amorphous SiO2 with 4.1 OH per 100 Å² of surface, reaction O-[C3H9Si]* + HfCp2Me2 → O-Hf(C5H5)2Me* + [C3H9Si]Me (HfCp2Me2 = bis(cyclopentadienyl)dimethylhafnium) at a full inhibitor layer of (dimethylamino)trimethylsilane (bound by SiMe3(NMe2) + H* → SiC3H9* + C2H7N; 2.8 per nm²), less one molecule per cell,, 1.45 nm² cell; ωB97M-V//r²SCAN+rVV10 (remark: not checked against measurements; an unconfirmed saddle; one patch of a glass that a learned potential made; the slab has a lower form); transition-state level, with the zero of energy at the separated reactants 1.28 eV; activation energy from the adsorbed state 2.16 eV
GaAs (F-43m), Mn on Ga's site at the extrinsic stacking fault on (111), charge -1; HSE06 on r²SCAN geometries (VASP) (remark: not checked against measurements; uncertain by about 0.005 eV from the potential step across the fault); dopant segregation energy at the site closest to the fault plane, taken from the side of the polar fault with the lower dopant energy, negative values meaning segregation is favored -0.004 eV; dopant segregation energy at the most favorable site near the fault, taken from the side of the polar fault with the lower dopant energy, negative values meaning segregation is favored -0.020 eV
unsupported 6-cation-layer (001) slab cleaved from ferroelectric o-HfO2 (Pca21), polar axis c, 1×2 cell, with 2 × (OH⁻ added on the positive face and H⁺ added on the negative face), doped with 1 N for O and 1 F for O per 52 Å² cell, dopants in the outermost cation layer at the polarization's negative face; r²SCAN+rVV10 (remark: not checked against measurements); mean number of cations bound to NH2 2; mean bond length of NH2 2.29 Å; mean Bader charge of NH2 -0.59 e; mean number of cations bound to F 1; ⟨d_bond⟩ of F 2.000 Å; average net Bader charge per F atom -0.78 e
a-In–Ga–Zn–O with cation ratio In:Ga:Zn = 5:1:6, O atom (neighbours Zn at 1.87 Å (which has 4 O), Zn at 1.96 Å (4 O), In at 2.10 Å (5 O); H at 2.27 Å; 2.27 Å from the defect) at interstitial H (charge 0; as H on metal; nearest metals Zn at 1.8 Å, Zn at 1.8 Å, In at 2.1 Å, Zn at 2.9 Å and In at 3.5 Å); r²SCAN (remark: a learned potential made the glass; the structure isn't a minimum in HSE06; this form is never the stable one in HSE06); atomic s spin population ρs in the PAW sphere 0.003 electrons; p-orbital spin population in the atom's PAW sphere 0.119 electrons